formula  symmetry  case  functional  result
HgCdSeTe  R3m  neutral Te-on-Se antisite defect, 28 atoms/cell  PBE0  calculated largest spacing between adjacent energy levels near the Fermi level 0.922 eV; calculated energy gap between occupied and unoccupied states 0.922 eV
rutile VO2  P42/mnm  neutral V vacancy, 24-atom cell  LAK  N(E) within ~0.4 eV of E_F 0.238 states/eV per atom; electron spin polarization in an energy window around E_F 89.56 %; largest local magnetic moment (spin contribution) 0.790 μB